Ba2Ag4InSn3 in P-4m2 by r²SCAN => calculated band gap 0.0 eV